Simulation summary

According to DD-RSH-CAM, Al2Ga4PAs5 (space group Pmm2) has a calculated Eg of 1.95 eV.
At the HSE06 level, BO4Sb (space group F-43m, No. 216) shows a calculated Eg of 4.25 eV.
At the HSE06 level, chalcopyrite BCuSe2 (-1.5% uniaxial strain along [001]) shows a calculated Eg of 2.31 eV.
At the PBEsol level, ordered ZnYCuAs1.5P0.5 (space group Cm, No. 8) (+1% biaxial strain in the (001) plane) shows a calculated Eg of 0.00 eV.
According to HSE06, InAlTe3 (indium aluminum telluride) (space group P21/m, No. 11) has a calculated Eg of 1.24 eV.
According to HSE06, CuCrO2 (copper chromium oxide) (space group Cmcm, No. 63) (at 6 GPa) has a calculated Eg of 3.22 eV. Measurements on CuCrO2 (R-3m) at ambient pressure find a band gap of 3.2 eV.
According to HSE06, ordered In0.5Ga0.5P (space group Cmmm, No. 65) (at 6 GPa) has a calculated Eg of 1.86 eV. Measurements on In0.5Ga0.5P (phase not stated) find a band gap of 1.83 eV (p-type).
According to HISS+SOC, LaRhZnGe2 (lanthanum rhodium zinc germanide) (space group I-4m2, No. 119) has a calculated Eg of 0.00 eV.
According to HSE06+D3, IBr (space group Cmcm) (on the lattice of ICl) has a calculated Eg of 2.52 eV.
According to HSE06, CuAl (space group Pm-3m) (+0.8% biaxial strain in the (001) plane) has a calculated Eg of 0.00 eV. Experimentally, unstrained CuAl (body-centered orthorhombic) has a band gap of 0 eV (metallic, no gap).
According to DD-RSH-CAM, NaZnP (sodium zinc phosphide) (space group P63/mmc, No. 194) has a calculated Eg of 1.96 eV.
According to HSE12s, F6InSbV (space group P3, No. 143) (-1% biaxial strain in the (0001) plane) has a calculated Eg of 3.03 eV.